Calculated properties

Ni (space group Fm-3m), kink in the A step (close-packed, with a square microfacet) on the (111) surface, unreconstructed, from the vicinal (9 7 13) surface with kinks 6.1 Å apart and terraces 8.2 Å wide; PBEsol (remark: the same calculation in r2SCAN+rVV10 missed its lab check); energy cost of forming a single kink: 189 meV; average thermal kink spacing estimated at 25 °C for non-interacting kinks: 200 nm; average thermal kink spacing estimated at 200 °C for non-interacting kinks: 13 nm; average thermal kink spacing estimated at 400 °C for non-interacting kinks: 3.5 nm